SevenNet-l3i5+D3(BJ) (machine-learned potential) predicts that BiScAl2O6 (I-42m, #121) has a lowest optical phonon at the zone centre (negative if imaginary) of -209.4 cm⁻¹. PBE gives a sheet of SnSe2 (+2.4% biaxial strain in its plane) a lowest optical phonon at the zone centre (negative if imaginary) of 102.6 cm⁻¹. PBE gives rock-salt hafnium carbide (+1% biaxial strain in the (001) plane) a lowest optical phonon at the zone centre (negative if imaginary) of 396.9 cm⁻¹. MACE-MPA-0 (machine-learned potential) predicts that fluorite-type nickel disilicide (-2.25% uniaxial strain along [110], other dimensions held) has a lowest optical phonon at the zone centre (negative if imaginary) of 272.1 cm⁻¹. PET-OMat-S (machine-learned potential) gives a two-dimensional crystal of bismuth sulfide (Bi2S3) (+2% biaxial strain in its plane) a lowest optical phonon at the zone centre (negative if imaginary) of 36.75 cm⁻¹. MACE-MPA-0 (machine-learned potential) gives La3Ti2ScO9 (P4/mmm, #123) a lowest optical phonon at the zone centre (negative if imaginary) of -103.8 cm⁻¹. PET-MAD-S 1.6 (machine-learned potential) predicts that In2Te5 (I4/m) has a lowest optical phonon at the zone centre (negative if imaginary) of 43.79 cm⁻¹. PBEsol predicts that chalcopyrite cadmium germanium arsenide (I-42d, #122) has a lowest optical phonon at the zone centre (negative if imaginary) of 42.53 cm⁻¹. PBE gives GaAl2Sb3 (P3m1) (-2.4% uniaxial strain along [0001]) a lowest optical phonon at the zone centre (negative if imaginary) of 39.65 cm⁻¹. PBE predicts that CuO (P63mc) has a lowest optical phonon at the zone centre (negative if imaginary) of 72.30 cm⁻¹. PBE predicts that TaNbN2 (P-6m2) has a lowest optical phonon at the zone centre (negative if imaginary) of 141.2 cm⁻¹. EAM (force field) gives TaMo6 (Fmmm) a lowest optical phonon at the zone centre (negative if imaginary) of 60.53 cm⁻¹. MACE-MPA-0+D3(BJ) (machine-learned potential) gives Hf2SnSiO8 (I-4m2) a lowest optical phonon at the zone centre (negative if imaginary) of 58.02 cm⁻¹. r2SCAN gives AlTaO4 (Pbcn) (+1.6% biaxial strain in the (010) plane) a lowest optical phonon at the zone centre (negative if imaginary) of 80.15 cm⁻¹. r2SCAN gives Y2Al3N5 (I4/mmm, #139) a lowest optical phonon at the zone centre (negative if imaginary) of -300.9 cm⁻¹. PBEsol predicts that ordered Si0.5Ge0.5 (Cm, #8) (at 1 GPa) has a lowest optical phonon at the zone centre (negative if imaginary) of 84.60 cm⁻¹. PET-MAD-S 1.6 (machine-learned potential) predicts that ordered Mo0.5W0.5TiO4 (Cm, #8) has a lowest optical phonon at the zone centre (negative if imaginary) of 119.0 cm⁻¹. vdW-DF-cx gives ordered CdS0.5Se0.5 (P-4m2, #115) (-1.5% biaxial strain in the (001) plane) a lowest optical phonon at the zone centre (negative if imaginary) of 40.67 cm⁻¹. SevenNet-l3i5 (machine-learned potential) predicts that TlPbCl2Br (Pmma) has a lowest optical phonon at the zone centre (negative if imaginary) of -29.77 cm⁻¹. SevenNet-l3i5 (machine-learned potential) gives GeSi5C6 (P3m1, #156) a lowest optical phonon at the zone centre (negative if imaginary) of 102.6 cm⁻¹. PET-OMat-S (machine-learned potential) predicts that IrNiRuSi6 (Imm2) has a lowest optical phonon at the zone centre (negative if imaginary) of 91.73 cm⁻¹. PBEsol predicts that Ti2MoRu (P4/mmm) has a lowest optical phonon at the zone centre (negative if imaginary) of 147.3 cm⁻¹. PET-OMat-S (machine-learned potential) gives Ru2CoNi (P4/mmm, #123) a lowest optical phonon at the zone centre (negative if imaginary) of 152.3 cm⁻¹. PBEsol predicts that Lu2ScAlO6 (P-6m2) has a lowest optical phonon at the zone centre (negative if imaginary) of 72.51 cm⁻¹.